Calculated properties

| compound | system | method | defect formation energy [eV] |
|---|---|---|---|
| full-Heusler LiPd2Ge | Va_{Pd}^0 center, 32-atom supercell, elemental reference states | PBEsol | 0.78 |